* scandium titanium oxide (ScTi2O5) in Cmcm, #63: DFT-r2SCAN net magnetization 0.00 μB per atom
* silver zinc indium sulfide (AgZn2InS4) in I-4, #82: DFT-HSE06 calculated E_g (direct) 2.10 eV, calculated fundamental gap including spin–orbit effects 2.09 eV, density 4.51 g/cm3, energy relative to competing phases 13 meV per atom; vs measured: Ag0.5In0.5ZnS2 (alloy): optical gap = 1.95 eV (solid solution of ZnS and AgInS2)
* LiZn2F5 in Cmcm: phonons at Γ and the response to a field (r2SCAN) low-frequency dielectric constant used as input to AMSET 9.0, effective polar-optical-phonon (POP) energy 46 meV
* Mo2O3 in P4/mbm, temperature: 300, grain: 20: r2SCAN+rVV10 4-phonon to total scattering rate ratio for heat-carrying modes (phonon BTE, r2SCAN, 300 K) 2.3 %, r2SCAN BTE mean free path Λ_50 at 50% thermal conductivity accumulation at 300 K 62.5 nm